Relaxed structures from a DFT study of these cases:
- an O vacancy with added 2 F near the interface of orthorhombic Hf0.5Zr0.5O2(100) on amorphous Al2O3
- an O vacancy near the interface of orthorhombic Hf0.5Zr0.5O2(100) on amorphous Al2O3

They can include metastable forms and reference structures, such as a clean host or a free molecule. Learned potentials proposed many of the starting structures, and made any amorphous part.

A periodic cell (Al54F2Hf25O180Zr25), relaxed in r2SCAN:
286
Lattice="11.3069 0 0 0.0483 11.343 0 0 0 24.4208" pbc="T T T"
O 7.109 3.952 0.022
O 6.189 1.593 0.073
O 3.621 8.182 0.113
O 7.531 8.684 0.109
O 4.483 10.779 0.089
O 1.383 3.399 0.161
O 4.691 4.479 0.212
O 8.617 6.113 0.15
O 10.082 10.075 0.386
O 8.995 2.176 0.51
O 11.125 6.444 0.511
O 1.804 10.98 0.531
Zr 6.421 11.097 0.926
Zr 4.138 6.386 1.049
Zr 1.906 1.64 1.134
Zr 8.862 4.248 1.138
Zr 11.098 8.312 1.231
Hf 5.536 3.041 1.448
Hf 1.073 5.063 1.413
Hf 9.873 0.613 1.546
Hf 7.545 7.209 1.498
Hf 3.248 9.735 1.454
O 3.783 1.822 1.795
O 8.163 10.945 1.96
O 10.647 4.044 2.067
O 1.545 8.601 2.067
O 5.923 6.163 2.219
O 9.435 7.919 2.415
O 0.409 1.137 2.497
O 7.302 3.414 2.548
O 2.79 5.64 2.526
O 5.085 10.214 2.464
O 6.062 1.218 2.689
O 3.86 7.999 2.727
O 1.626 3.396 2.781
O 8.364 5.67 2.79
O 10.567 10.271 2.865
O 0.368 6.414 3.093
O 7.085 8.539 3.093
O 2.64 10.944 3.118
O 9.388 1.763 3.215
O 4.868 3.935 3.211
Zr 4.344 0.651 3.713
Zr 8.789 9.663 3.7
Zr 11.138 2.897 3.779
Zr 2.108 7.439 3.785
Zr 6.58 5.134 3.859
Hf 7.551 1.851 4.063
Hf 3.064 4.091 4.109
Hf 9.875 6.376 4.066
Hf 5.318 8.667 4.076
Hf 0.798 10.905 4.096
O 3.165 2.028 4.621
O 0.938 8.868 4.649
O 7.709 11.127 4.615
O 9.995 4.347 4.656
O 5.431 6.623 4.691
O 0.138 1.286 5.129
O 2.402 5.833 5.131
O 9.207 8.102 5.087
O 4.676 10.402 5.114
O 6.927 3.537 5.18
O 5.793 1.314 5.364
O 1.302 3.562 5.41
O 8.081 5.837 5.377
O 3.544 8.141 5.379
O 10.356 10.38 5.436
O 8.834 2.035 5.819
O 4.338 4.303 5.838
O 11.12 6.576 5.812
O 6.622 8.865 5.777
O 2.078 11.092 5.835
Zr 1.943 1.797 6.412
Zr 8.733 4.093 6.408
Zr 4.218 6.38 6.402
Zr 10.995 8.644 6.404
Zr 6.499 10.913 6.377
Hf 9.969 0.628 6.721
Hf 5.482 2.885 6.739
Hf 0.961 5.159 6.721
Hf 7.76 7.438 6.697
Hf 3.249 9.714 6.739
O 3.781 1.726 7.292
O 10.575 4.007 7.293
O 6.069 6.282 7.254
O 1.522 8.61 7.307
O 8.303 10.838 7.302
O 0.442 1.118 7.735
O 2.727 5.667 7.722
O 7.244 3.43 7.761
O 9.515 7.957 7.765
O 5.041 10.215 7.787
O 6.143 1.169 8.036
O 8.444 5.688 7.998
O 3.888 7.96 7.997
O 10.616 10.213 8.046
O 1.601 3.406 8.061
O 7.149 8.542 8.397
O 9.382 1.802 8.463
O 4.891 4.004 8.495
O 0.375 6.307 8.461
O 2.68 10.82 8.508
Zr 11.073 2.91 9.045
Zr 6.614 5.191 9.017
Zr 2.123 7.4 9.014
Zr 4.404 0.588 9.059
Zr 8.79 9.735 9.089
Hf 9.876 6.432 9.345
Hf 0.804 10.826 9.285
Hf 7.586 1.898 9.415
Hf 3.092 4.034 9.361
Hf 5.374 8.612 9.391
O 3.206 1.998 9.921
O 5.368 6.56 9.871
O 0.922 8.81 9.931
O 10.063 4.435 9.99
O 7.733 11.223 9.973
O 0.173 1.226 10.285
O 7.023 3.64 10.349
O 2.455 5.755 10.261
O 9.299 8.152 10.442
O 4.734 10.348 10.485
O 8.047 5.968 10.569
O 5.75 1.364 10.738
O 1.298 3.511 10.718
O 3.511 8.086 10.685
O 10.361 10.455 10.665
O 6.806 8.901 10.872
O 8.943 2.151 11.097
O 11.107 6.647 11.209
O 2.04 10.931 11.187
O 4.363 4.254 11.278
Zr 1.885 1.587 11.487
Zr 11.052 8.752 11.648
Zr 8.61 4.235 11.676
Zr 4.107 6.306 11.651
Zr 6.552 10.834 11.764
Hf 0.803 5.081 11.9
Hf 10.056 0.782 12.047
Hf 7.874 7.468 11.986
Hf 3.344 9.6 12.111
Hf 5.327 2.717 12.26
O 5.939 6.965 12.432
O 8.549 11.03 12.617
O 3.416 1.878 12.739
O 10.459 4.163 12.655
O 2.358 5.952 12.74
O 1.439 8.571 12.837
O 0.433 1.661 12.938
O 7.093 3.42 12.964
O 8.295 5.759 13.14
O 5.045 9.99 13.13
O 6.178 0.941 13.244
O 9.578 8.13 13.213
F 7.369 9.192 13.196
O 10.905 10.338 13.307
O 3.794 7.709 13.476
O 9.443 2.052 13.875
O 1.377 3.872 13.891
Al 9.136 9.877 13.944
O 2.779 10.462 13.918
Al 10.977 3.015 13.95
Al 2.831 2.793 14.149
Al 2.093 7.158 14.079
Al 5.508 7.498 14.084
O 4.379 3.623 14.161
Al 1.145 9.894 14.267
Al 7.917 2.755 14.36
O 0.33 6.381 14.454
F 7.344 7.549 14.663
O 5.779 5.838 14.788
Al 7.662 5.782 14.839
Al 10.183 7.351 14.808
Al 6.511 0.32 14.852
Al 4.22 9.993 14.935
O 7.993 10.605 15.212
Al 4.379 4.951 15.261
O 1.615 8.402 15.339
O 8.059 4.153 15.439
Al 0.981 4.965 15.418
O 2.746 5.747 15.371
O 7.04 1.819 15.514
O 5.276 8.546 15.465
O 10.141 9.029 15.492
O 2.31 2.082 15.56
O 10.822 3.892 15.585
O 0.782 10.959 15.706
O 5.154 11.287 15.788
O 9.115 6.423 15.864
Al 1.691 0.872 16.538
O 3.278 9.95 16.499
Al 9.38 4.082 16.641
Al 11.085 9.933 16.697
Al 8.31 10.293 16.933
O 4.416 4.786 17.017
Al 6.179 8.157 16.962
Al 2.286 8.635 16.976
Al 7.386 1.994 17.201
O 9.13 2.374 17.247
O 1.172 5.216 17.257
O 6.678 6.436 17.337
O 7.911 8.625 17.316
Al 2.927 5.63 17.531
O 9.882 10.907 17.511
Al 4.396 10.99 17.468
O 7.378 0.281 17.741
Al 8.611 6.87 17.713
O 0.53 1.407 17.776
O 3.138 7.352 17.782
O 2.839 0.621 17.865
O 6.482 3.202 17.94
Al 5.966 4.843 17.893
O 0.809 9.155 17.888
O 5.375 9.392 17.908
O 8.976 5.062 18.062
Al 10.164 1.257 18.154
O 10.369 7.14 18.318
Al 0.243 5.831 18.643
O 5.11 0.283 18.974
Al 1.696 1.075 19.194
O 3.127 5.333 19.342
Al 0.095 8.317 19.358
Al 6.932 0.074 19.455
O 1.254 6.969 19.529
Al 5.014 9.205 19.593
O 5.894 4.955 19.655
O 7.984 6.839 19.707
O 10.178 2.061 19.767
O 1.683 2.821 19.776
O 10.864 4.699 19.805
Al 3.088 7.225 19.792
O 3.24 9.191 19.837
O 5.005 7.471 19.872
Al 9.051 5.109 19.973
O 0.57 11.189 20.014
O 8.729 0.125 20.124
O 9.868 8.908 20.152
O 6.79 1.613 20.349
O 4.462 2.828 20.298
O 8.132 3.672 20.341
Al 3.058 3.862 20.267
Al 6.326 6.466 20.346
O 6.421 9.992 20.343
Al 4.508 1.072 20.424
Al 0.073 3.151 20.415
Al 6.282 3.374 20.427
O 2.823 0.531 20.512
Al 8.583 1.933 20.654
Al 10.264 10.605 20.67
Al 2.085 10.237 20.756
O 0.865 8.924 20.996
Al 8.917 7.71 21.132
O 9.318 6 21.558
O 3.066 7.158 21.819
O 5.042 0.296 21.963
O 2.516 4.28 21.953
O 7.758 8.72 22.04
O 0.198 2.728 22.126
O 6.442 6.258 22.079
Al 6.355 10.284 22.094
O 6.199 3.528 22.252
O 8.715 2.048 22.422
O 0.471 6.348 22.442
Al 0.283 8.108 22.426
O 2.805 10.095 22.425
O 10.321 10.563 22.422
Al 2.132 5.893 22.645
O 5.315 8.894 22.563
Al 3.613 8.551 22.806
Al 1.778 2.964 22.915
O 9.876 7.984 22.909
Al 3.668 0.147 23.086
Al 6.606 7.78 23.116
Al 10.058 5.998 23.288
O 2.731 1.59 23.385
Al 7.24 2.497 23.35
Al 10.169 2.457 23.431
Al 6.045 4.982 23.392
Al 8.862 9.584 23.411
O 7.446 10.871 23.391
O 10.031 4.219 23.764
O 0.827 8.931 23.846
Al 0.259 10.675 23.829
O 11.146 1.093 24.24
O 5.915 6.684 24.328
O 2.413 5.835 24.377

A periodic cell (Al54F2Hf25O180Zr25), relaxed in r2SCAN:
286
Lattice="11.3069 0 0 0.0483 11.343 0 0 0 24.4208" pbc="T T T"
O 7.105 3.941 0.02
O 6.19 1.579 0.076
O 3.609 8.175 0.111
O 7.505 8.689 0.113
O 4.475 10.773 0.092
O 1.378 3.387 0.171
O 4.688 4.469 0.214
O 8.612 6.106 0.153
O 10.072 10.067 0.383
O 8.991 2.162 0.51
O 11.116 6.432 0.529
O 1.793 10.965 0.537
Zr 6.425 11.075 0.91
Zr 4.136 6.378 1.043
Zr 1.908 1.625 1.134
Zr 8.86 4.238 1.137
Zr 11.098 8.307 1.218
Hf 5.541 3.031 1.447
Hf 1.073 5.054 1.419
Hf 9.875 0.605 1.544
Hf 7.542 7.204 1.491
Hf 3.246 9.726 1.454
O 3.786 1.815 1.799
O 8.163 10.94 1.958
O 10.645 4.033 2.072
O 1.544 8.587 2.063
O 5.924 6.158 2.219
O 9.439 7.915 2.412
O 0.412 1.133 2.502
O 7.307 3.408 2.549
O 2.798 5.634 2.53
O 5.089 10.208 2.463
O 6.069 1.214 2.694
O 3.864 7.996 2.729
O 1.63 3.393 2.789
O 8.369 5.667 2.791
O 10.571 10.27 2.869
O 0.379 6.399 3.106
O 7.092 8.534 3.096
O 2.644 10.941 3.12
O 9.395 1.757 3.219
O 4.877 3.929 3.212
Zr 4.351 0.649 3.707
Zr 8.791 9.659 3.693
Zr 11.144 2.895 3.779
Zr 2.113 7.436 3.783
Zr 6.588 5.133 3.856
Hf 7.559 1.849 4.062
Hf 3.074 4.093 4.106
Hf 9.881 6.38 4.062
Hf 5.324 8.67 4.074
Hf 0.803 10.907 4.098
O 3.177 2.029 4.625
O 0.952 8.872 4.647
O 7.721 11.126 4.617
O 10.006 4.348 4.66
O 5.443 6.627 4.686
O 0.151 1.292 5.142
O 2.42 5.836 5.134
O 9.223 8.109 5.084
O 4.69 10.406 5.116
O 6.947 3.54 5.183
O 5.805 1.317 5.367
O 1.316 3.567 5.415
O 8.096 5.845 5.374
O 3.559 8.145 5.383
O 10.38 10.386 5.45
O 8.849 2.034 5.832
O 4.356 4.31 5.834
O 11.134 6.58 5.814
O 6.633 8.869 5.787
O 2.09 11.099 5.839
Zr 1.959 1.804 6.406
Zr 8.762 4.1 6.404
Zr 4.238 6.386 6.398
Zr 11.023 8.648 6.406
Zr 6.516 10.92 6.378
Hf 9.993 0.634 6.73
Hf 5.504 2.894 6.732
Hf 0.986 5.169 6.72
Hf 7.782 7.445 6.689
Hf 3.27 9.722 6.738
O 6.093 6.285 7.239
O 3.794 1.739 7.294
O 10.599 4.021 7.304
O 1.552 8.603 7.302
O 8.327 10.839 7.303
O 2.755 5.683 7.725
O 0.468 1.135 7.76
O 7.268 3.439 7.763
O 9.534 7.971 7.752
O 5.061 10.228 7.788
O 6.157 1.184 8.036
O 8.467 5.695 7.981
O 3.923 7.986 8.009
O 1.628 3.419 8.068
O 10.653 10.23 8.067
O 7.175 8.539 8.43
O 9.416 1.815 8.482
O 4.91 4.005 8.486
O 0.407 6.324 8.461
O 2.696 10.836 8.507
Zr 4.4 0.616 9.045
Zr 6.624 5.204 9.001
Zr 2.158 7.415 9.019
Zr 11.123 2.909 9.057
Zr 8.821 9.75 9.088
Hf 9.907 6.423 9.315
Hf 0.834 10.87 9.313
Hf 7.607 1.927 9.393
Hf 3.116 4.051 9.369
Hf 5.401 8.621 9.398
O 5.38 6.575 9.827
O 0.984 8.848 9.939
O 7.76 11.262 9.945
O 3.213 2.01 9.95
O 10.083 4.42 9.994
O 0.201 1.249 10.344
O 2.474 5.769 10.264
O 7.029 3.653 10.362
O 9.356 8.149 10.391
O 8.075 5.959 10.526
O 4.765 10.37 10.467
O 5.755 1.414 10.736
O 1.331 3.528 10.75
O 3.547 8.097 10.696
O 10.381 10.46 10.676
O 6.896 8.984 10.943
O 8.907 2.113 11.141
O 4.398 4.28 11.226
O 11.124 6.654 11.211
O 2.117 10.99 11.216
Zr 1.937 1.634 11.583
Zr 11.102 8.758 11.645
Zr 8.641 4.238 11.656
Zr 4.125 6.307 11.675
Zr 6.555 10.941 11.699
Hf 0.816 5.093 11.933
Hf 7.936 7.479 11.886
Hf 10.043 0.742 12.073
Hf 3.394 9.607 12.096
Hf 5.37 2.806 12.248
O 5.938 6.996 12.295
O 8.499 10.8 12.618
O 10.452 4.143 12.661
O 2.348 6.04 12.735
O 3.471 2.095 12.828
O 1.492 8.641 12.83
O 0.421 1.649 12.946
O 7.137 3.46 12.989
O 5.205 9.874 13.038
O 8.352 5.817 13.081
O 6.19 0.962 13.242
O 9.654 8.188 13.163
O 10.956 10.398 13.315
O 3.837 7.757 13.536
F 7.388 8.399 13.709
O 9.457 1.982 13.874
Al 10.994 2.998 13.949
O 1.367 3.94 13.856
Al 5.639 7.859 13.876
O 2.888 10.509 13.899
Al 9.253 9.893 14.009
O 4.429 4.063 14.15
Al 2.106 7.189 14.121
Al 2.956 3.096 14.236
Al 1.226 9.961 14.259
Al 7.946 2.716 14.357
O 0.289 6.402 14.466
Al 7.742 5.708 14.744
O 6.053 6.186 14.704
Al 10.179 7.408 14.77
Al 6.509 0.3 14.861
Al 4.28 10.036 14.968
O 8.025 10.613 15.184
Al 4.5 5.443 15.322
O 1.582 8.46 15.328
O 5.652 8.901 15.309
O 8.157 4.128 15.408
Al 0.959 4.991 15.436
O 2.663 5.814 15.382
O 7.052 1.81 15.509
O 10.169 9.079 15.474
O 2.335 2.255 15.562
O 10.833 3.853 15.584
O 8.915 6.64 15.707
O 0.834 11.032 15.687
O 5.049 0.073 15.789
F 4.54 7.105 16.291
Al 1.684 1.015 16.503
O 3.331 9.867 16.48
Al 9.411 3.953 16.677
Al 11.115 9.996 16.678
Al 6.022 8.051 16.876
Al 8.271 10.226 16.915
O 4.387 4.77 16.999
Al 2.254 8.632 16.986
Al 7.352 1.94 17.209
O 9.104 2.297 17.283
O 1.126 5.191 17.273
O 7.82 8.581 17.287
O 6.707 6.356 17.405
O 9.852 10.877 17.492
Al 4.381 10.976 17.462
Al 2.892 5.621 17.553
O 7.335 0.224 17.716
Al 8.537 6.871 17.663
O 2.802 0.606 17.815
O 0.491 1.429 17.759
O 6.479 3.17 17.945
Al 5.917 4.799 17.905
O 2.866 7.34 17.941
O 0.789 9.194 17.888
O 5.322 9.344 17.894
O 9.065 5.067 17.988
Al 10.14 1.186 18.212
O 10.327 7.178 18.228
Al 0.152 5.827 18.623
O 5.087 0.282 18.958
Al 1.668 1.066 19.166
Al 0.036 8.312 19.324
Al 6.905 0.041 19.436
O 3.072 5.314 19.366
O 1.1 6.925 19.64
Al 4.98 9.145 19.575
O 5.839 4.908 19.67
O 7.971 6.779 19.721
O 10.168 2.057 19.788
O 1.663 2.806 19.776
O 10.817 4.687 19.815
Al 2.974 7.206 19.82
O 4.95 7.422 19.874
O 3.214 9.177 19.877
Al 9.021 5.101 19.976
O 0.529 11.198 19.981
O 8.734 0.115 20.067
O 9.821 8.883 20.15
O 6.782 1.578 20.35
O 4.437 2.797 20.311
O 8.103 3.656 20.313
Al 3.039 3.841 20.274
Al 6.285 6.428 20.327
O 6.383 9.965 20.328
Al 4.477 1.044 20.414
Al 0.059 3.152 20.42
Al 6.257 3.339 20.427
O 2.791 0.516 20.483
Al 8.569 1.921 20.643
Al 2.056 10.237 20.749
Al 10.25 10.574 20.665
O 0.808 8.963 20.992
Al 8.886 7.678 21.136
O 9.289 5.974 21.582
O 3.003 7.161 21.831
O 5.013 0.278 21.955
O 2.504 4.267 21.965
O 7.73 8.7 22.039
O 0.19 2.722 22.133
O 6.404 6.243 22.072
Al 6.324 10.265 22.077
O 6.191 3.504 22.253
O 8.707 2.04 22.415
Al 0.264 8.09 22.405
O 2.769 10.103 22.431
O 10.284 10.565 22.42
O 0.445 6.328 22.468
O 5.283 8.883 22.562
Al 2.105 5.875 22.656
Al 3.576 8.552 22.801
Al 1.766 2.952 22.922
O 9.858 7.978 22.907
Al 3.653 0.137 23.09
Al 6.574 7.767 23.105
Al 7.235 2.482 23.347
Al 10.044 5.983 23.289
O 2.721 1.581 23.393
Al 10.161 2.444 23.426
Al 6.036 4.965 23.383
Al 8.845 9.574 23.399
O 7.424 10.86 23.37
O 10.024 4.206 23.773
O 0.81 8.917 23.83
Al 0.244 10.662 23.816
O 11.143 1.08 24.237
O 5.913 6.671 24.33
O 2.407 5.823 24.385

A periodic cell (Al54F2Hf25O180Zr25), relaxed in r2SCAN:
286
Lattice="11.3069 0 0 0.0483 11.343 0 0 0 24.4208" pbc="T T T"
O 7.108 3.959 0.044
O 6.195 1.591 0.085
O 3.619 8.181 0.114
O 7.518 8.693 0.114
O 4.483 10.776 0.095
O 1.383 3.404 0.158
O 4.689 4.478 0.217
O 8.618 6.117 0.156
O 10.079 10.079 0.383
O 8.973 2.17 0.489
O 11.125 6.445 0.514
O 1.806 10.982 0.53
Zr 6.422 11.093 0.936
Zr 1.908 1.646 1.135
Zr 8.864 4.251 1.144
Zr 4.139 6.385 1.051
Zr 11.099 8.316 1.229
Hf 1.075 5.064 1.413
Hf 9.872 0.614 1.545
Hf 5.538 3.039 1.454
Hf 7.545 7.213 1.501
Hf 3.249 9.732 1.46
O 3.784 1.817 1.8
O 8.167 10.944 1.964
O 10.652 4.029 2.062
O 1.547 8.593 2.065
O 5.927 6.162 2.221
O 9.439 7.919 2.416
O 0.412 1.133 2.495
O 2.794 5.636 2.526
O 5.089 10.209 2.471
O 7.308 3.407 2.555
O 6.064 1.212 2.694
O 3.864 7.996 2.734
O 1.633 3.391 2.777
O 8.368 5.669 2.792
O 10.574 10.27 2.859
O 0.372 6.402 3.096
O 7.092 8.533 3.109
O 2.644 10.934 3.126
O 9.39 1.758 3.21
O 4.873 3.933 3.215
Zr 4.35 0.64 3.721
Zr 8.801 9.658 3.707
Zr 11.145 2.89 3.778
Zr 2.113 7.429 3.79
Zr 6.588 5.129 3.862
Hf 7.554 1.842 4.066
Hf 3.068 4.086 4.109
Hf 9.878 6.372 4.071
Hf 5.324 8.656 4.089
Hf 0.803 10.895 4.098
O 3.171 2.02 4.627
O 9.994 4.338 4.648
O 0.941 8.859 4.646
O 7.709 11.114 4.621
O 5.436 6.613 4.694
O 0.144 1.276 5.133
O 2.409 5.825 5.13
O 9.211 8.096 5.093
O 4.684 10.392 5.128
O 6.933 3.53 5.179
O 5.794 1.305 5.363
O 1.303 3.554 5.399
O 8.091 5.834 5.385
O 3.554 8.13 5.389
O 10.362 10.368 5.432
O 8.839 2.02 5.818
O 4.339 4.292 5.842
O 11.125 6.566 5.809
O 6.617 8.848 5.812
O 2.084 11.079 5.843
Zr 1.945 1.791 6.407
Zr 8.746 4.083 6.407
Zr 4.232 6.368 6.416
Zr 11.001 8.63 6.406
Zr 6.505 10.905 6.391
Hf 9.979 0.615 6.721
Hf 5.49 2.876 6.736
Hf 0.97 5.15 6.72
Hf 7.76 7.422 6.719
Hf 3.26 9.7 6.75
O 3.776 1.722 7.314
O 10.584 3.991 7.285
O 6.081 6.256 7.257
O 1.54 8.571 7.291
O 8.319 10.812 7.301
O 0.455 1.106 7.745
O 2.737 5.659 7.719
O 7.257 3.408 7.75
O 9.522 7.946 7.769
O 5.05 10.198 7.813
O 6.139 1.149 8.014
O 1.612 3.388 8.04
O 8.447 5.671 8.006
O 3.906 7.957 8.019
O 10.65 10.203 8.043
O 9.397 1.772 8.459
O 4.91 3.97 8.498
O 0.377 6.284 8.454
O 7.165 8.506 8.47
O 2.683 10.803 8.518
Zr 11.095 2.883 9.045
Zr 6.643 5.154 9.038
Zr 2.115 7.401 9.012
Zr 4.39 0.581 9.056
Zr 8.844 9.718 9.092
Hf 3.101 3.996 9.35
Hf 0.813 10.843 9.311
Hf 7.593 1.869 9.379
Hf 9.88 6.381 9.362
Hf 5.388 8.581 9.419
O 5.385 6.539 9.842
O 0.941 8.841 9.914
O 7.687 11.172 9.933
O 3.185 1.957 9.971
O 10.047 4.362 9.979
O 2.452 5.73 10.24
O 0.158 1.212 10.326
O 7.075 3.599 10.333
O 9.304 8.118 10.427
O 4.738 10.328 10.533
O 8.088 5.897 10.614
O 5.732 1.364 10.697
O 1.313 3.482 10.693
O 3.522 8.061 10.679
O 10.312 10.461 10.663
O 6.81 8.89 11.041
O 8.872 1.999 11.098
O 11.171 6.671 11.137
O 4.335 4.227 11.208
O 2.077 10.931 11.233
Zr 1.829 1.575 11.551
Zr 4.126 6.276 11.641
Zr 11.062 8.757 11.641
Zr 6.542 10.872 11.698
Zr 8.635 4.084 11.766
Hf 0.89 5.127 11.8
Hf 7.909 7.403 11.969
Hf 3.399 9.549 12.127
Hf 9.967 0.707 12.184
Hf 5.228 2.705 12.22
O 5.912 6.876 12.354
O 10.541 4.343 12.561
O 8.436 10.738 12.64
O 3.344 1.972 12.814
O 2.385 5.946 12.755
O 1.513 8.553 12.803
O 0.298 1.73 12.961
O 6.88 3.524 12.964
O 6.092 0.915 13.211
O 8.309 5.735 13.185
O 9.588 8.18 13.179
O 5.252 9.752 13.214
O 11.068 10.268 13.168
O 3.791 7.726 13.438
O 9.22 2.576 13.548
Al 10.909 3.179 13.875
O 1.34 3.932 13.931
Al 5.536 7.781 13.91
F 7.303 8.109 13.942
O 2.901 10.466 13.906
O 4.363 3.821 14.128
Al 2.099 7.179 14.074
Al 9.306 10.062 14.118
Al 2.837 2.948 14.215
Al 1.24 9.906 14.234
Al 7.728 2.895 14.354
F 9.751 0.402 14.495
O 0.295 6.457 14.515
Al 6.486 0.256 14.809
Al 7.63 5.807 14.817
O 5.867 6.103 14.794
Al 10.132 7.422 14.761
Al 4.247 9.972 15.025
Al 4.437 5.172 15.212
O 7.813 10.409 15.224
O 1.675 8.447 15.315
Al 0.935 5.021 15.423
O 2.74 5.838 15.374
O 7.098 1.748 15.459
O 7.944 4.207 15.517
O 5.281 8.527 15.509
O 10.197 9.096 15.472
O 2.359 2.195 15.624
O 10.727 3.965 15.556
O 0.875 10.985 15.674
O 8.889 6.667 15.767
O 5.136 11.326 15.805
Al 1.701 0.946 16.527
O 3.289 9.961 16.549
Al 9.319 4.024 16.662
Al 11.117 10.024 16.675
Al 8.255 10.275 16.936
O 4.439 4.873 16.959
Al 6.131 8.155 17.019
Al 2.276 8.654 16.979
Al 7.347 1.961 17.168
O 1.163 5.224 17.242
O 9.091 2.351 17.263
O 6.649 6.454 17.415
O 7.869 8.63 17.383
Al 2.924 5.652 17.496
O 9.845 10.912 17.476
Al 4.387 11.027 17.497
O 7.341 0.273 17.739
Al 8.563 6.905 17.711
O 0.495 1.392 17.762
O 3.12 7.372 17.794
O 2.827 0.66 17.869
O 6.445 3.191 17.869
Al 5.952 4.838 17.889
O 0.795 9.186 17.871
O 5.361 9.426 17.943
O 8.982 5.098 18.013
Al 10.13 1.234 18.175
O 10.351 7.165 18.272
Al 0.217 5.851 18.613
O 5.097 0.323 18.996
Al 1.669 1.085 19.188
O 3.118 5.338 19.314
Al 0.072 8.335 19.331
Al 6.915 0.093 19.459
O 1.229 6.983 19.511
Al 5.006 9.21 19.622
O 5.881 4.933 19.655
O 7.986 6.822 19.72
O 10.18 2.09 19.763
O 1.672 2.837 19.759
O 10.848 4.723 19.786
Al 3.07 7.232 19.777
O 4.998 7.471 19.874
O 3.232 9.197 19.855
Al 9.04 5.132 19.968
O 0.547 11.194 20.002
O 8.744 0.149 20.077
O 9.849 8.906 20.149
O 4.451 2.838 20.33
O 8.123 3.691 20.32
Al 3.049 3.875 20.253
Al 6.314 6.452 20.337
Al 4.472 1.084 20.444
O 6.799 1.627 20.359
Al 0.069 3.181 20.409
O 6.413 10.014 20.358
O 2.791 0.541 20.516
Al 6.274 3.376 20.468
Al 8.587 1.956 20.642
Al 10.251 10.604 20.667
Al 2.067 10.243 20.757
O 0.846 8.934 20.986
Al 8.912 7.707 21.145
O 9.315 5.997 21.57
O 3.049 7.166 21.814
O 2.51 4.291 21.943
O 5.019 0.304 21.973
O 7.748 8.715 22.044
O 0.202 2.745 22.119
O 6.423 6.254 22.076
Al 6.335 10.3 22.106
O 6.221 3.52 22.279
O 8.729 2.058 22.408
O 0.466 6.35 22.444
Al 0.277 8.111 22.418
O 2.789 10.101 22.429
O 10.306 10.57 22.419
Al 2.127 5.899 22.646
O 5.301 8.899 22.559
Al 3.598 8.555 22.805
Al 1.781 2.973 22.911
O 9.871 7.989 22.909
Al 3.652 0.146 23.104
Al 6.592 7.781 23.111
Al 10.057 5.999 23.293
O 2.727 1.598 23.389
Al 7.278 2.49 23.387
Al 10.176 2.462 23.422
Al 6.047 4.979 23.401
Al 8.853 9.587 23.411
O 7.442 10.878 23.389
O 10.03 4.22 23.77
O 0.821 8.934 23.84
Al 0.254 10.678 23.825
O 11.145 1.098 24.237
O 5.917 6.683 24.33
O 2.413 5.837 24.377
